DFT results

Gd-doped monoclinic ZrO₂ (P21/c) with Gd on 6.25% of cation sites and charge-compensating vacancies on 1.56% of O sites, epitaxial constraint: polar phase (001), biaxial strain +1%, orientation of lowest energy for this phase, 1 SQS, Zr₃₀Gd₂O₆₃ by r2SCAN+rVV10 => volume per cation 35.72 Å³, average biaxial film stress σ_f (compressive negative) 2.5 GPa
tetragonal (P42/nmc) ZrO2 with Ge on 6.25% of the cation sites, clamped to the polar phase's (001) plane at -3% biaxial strain, in its own lowest orientation, one quasi-random Zr30Ge2O64 cell by r2SCAN+rVV10 => volume per cation 33.08 Å³, average biaxial film stress σ_f (compressive negative) -6.6 GPa
cubic zinc-blende GaN with 4.17% of the cations substituted by Li and 8.33% by Zr, zero pressure, one Ga₄₂Zr₄Li₂N₄₈ SQS by r2SCAN+rVV10 => volume per cation 23.33 Å³
t-phase ZrO₂ (space group P42/nmc) with 12.5 cation% Si, zero pressure, one Zr₂₈Si₄O₆₄ SQS by r2SCAN+rVV10 (remark: the tetragonal cell is distorted, and is tetragonal only on average) => volume per cation 33.36 Å³
wurtzite AlN with Zn on 4.17% of the cation sites and Si on 4.17% of the cation sites, stress-free, one quasi-random Al44Zn2Si2N48 cell, uniform polarization reversal through the layered hexagonal structure by r2SCAN+rVV10 => transition-state volume per cation 19.56 Å³, transition-state c/a ratio 1.296, theoretical bandgap energy (at the transition state) 3.75 eV
polar orthorhombic Hf₀.₅Zr₀.₅O₂ (space group 29) with cation-site Ba at 3.12% and compensating O vacancies on 1.56% of the O sublattice, (111) growth plane, +1% biaxial strain, disorder represented by a single quasi-random Zr₁₆Hf₁₅BaO₆₃ supercell by r2SCAN+rVV10 => volume per cation 34.21 Å³, ⟨δ_polar⟩ of the anions from fluorite sites 0.281 Å, average biaxial film stress σ_f (compressive negative) 3.3 GPa
polar orthorhombic (Pca21) ZrO₂ with Ce on 6.25% of the cation sites, (111) film, +3% biaxial strain, Zr₃₀Ce₂O₆₄ SQS cell, homogeneous polarization switching with polar and spacer layers interchanged by r2SCAN+rVV10 => transition-state volume per cation 35.32 Å³, theoretical bandgap energy (at the transition state) 2.46 eV
Y–Ga co-doped polar o-phase Hf₀.₅Zr₀.₅O₂ (Pca2_1) with Y on 3.12% and Ga on 3.12% of cation sites, compensated by vacancies on 1.56% of O sites, zero pressure, one Hf₁₅Zr₁₅YGaO₆₃ SQS by r2SCAN+rVV10 => volume per cation 33.58 Å³, ⟨δ_polar⟩ of the anions from fluorite sites 0.263 Å